First-principles data

With HSE, we obtain for Lu2WO6 (#13) a calculated E_gap of 4.75 eV.

With r²SCAN, we obtain for V6GaGe (#200) a density ρ of 6.86 g/cm^3, an energy relative to competing phases of 25 meV atom⁻¹, a cohesive energy per atom of 4.65 eV/atom and a DOS at the Fermi level of 1.18 per eV per atom.

Calculations on Pd2InAl (#123) with r²SCAN yield a mean E_vac for a set of vacancies of 0.74 eV.

Calculations on defect chalcopyrite HgGa2Se4 (I-4) with r²SCAN yield an electron band mass of 0.15 mₑ.

Calculations on Pb8RhSn7Te16 (P1) with r2SCAN+rVV10 yield a site magnetic moment (max.) of 0.56 Bohr magnetons, a volume magnetization μ_0M of 0.00 T, an abs((N_↑ − N_↓)/(N_↑ + N_↓)) at E_F of 0.00 % and a ferromagnetic stabilization energy relative to the lowest competing magnetic order of -10 meV per magnetic atom.

With RPBE, we obtain for the (11-3) facet of TmPt3Si2 (#12) an E_ad of H using RPBE of -0.46 eV.

With r²SCAN, we obtain for Y16Rh15Sn (Fm-3m) a total magnetic moment per atom of 0.00 μB/atom.

With r2SCAN+rVV10, we obtain for the (110) facet of Sn3Te (#123) a surface energy σ of 0.44 J/m^2.

With DD-r2SCANH with spin-orbit coupling, we obtain for CuGa3P2Se2 (#115) a bandgap difference (lowest direct − fundamental, DD-r2SCANH) of 0.00 eV.

Calculations on ScMnPt2 (#225) with r²SCAN yield a density ρ of 12.40 g/cm^3, an energy relative to competing phases of 50 meV atom⁻¹, a cohesive energy per atom of 5.64 eV/atom and a DOS at the Fermi level of 0.46 per eV per atom.

Calculations on RbAuI3 (#12) with r2SCAN+rVV10 yield an elastic shear modulus of 5 GPa and a modulus of elasticity of 14 GPa.

Calculations on beta-silver gallium oxide with HSE yield a heat of formation of -1.24 eV/atom.